{"formula": "Ba4SnO6(10-11) slab", "sg": "R-3c, No. 167", "xc": "r²SCAN", "surface energy σ [J/m^2]": 0.9}
{"formula": "SrScSb", "sg": "P4/nmm, No. 129", "xc": "r2SCAN+rVV10", "shear modulus μ [GPa]": 29, "Young's modulus (Y) [GPa]": 73}
{"formula": "Cs2TlAgCl6", "sg": "Fm-3m", "case": "neutral Cl vacancy, Cl-rich", "xc": "r2SCAN+rVV10", "ΔE_f [eV]": 1.7}
{"formula": "Co2TaAl", "sg": "P6_3/mmc, No. 194", "xc": "r2SCAN, from the Fermi surface", "mean plasma frequency [eV]": 0.78}
{"formula": "Sr6HfZr2Ge2SiO18(10-11) slab", "sg": "P-3, No. 147", "xc": "r²SCAN", "surface energy σ [J/m^2]": 1.3}
{"formula": "Mg3Ti2C(0001) slab", "sg": "P6_3/mmc, No. 194", "xc": "r²SCAN", "surface energy σ [J/m^2]": 0.9}
{"formula": "InGeF7", "sg": "P2_1, No. 4", "xc": "r²SCAN", "calculated density [g/cm3]": 4.84, "ΔE vs. competing phases [meV/atom]": -37, "crystal binding energy relative to isolated atoms [eV per atom]": 4.07}
{"formula": "Hf2Pb2B", "sg": "R-3m, No. 166", "case": "treated as non-magnetic", "xc": "r²SCAN", "calculated band gap [eV]": 0.0}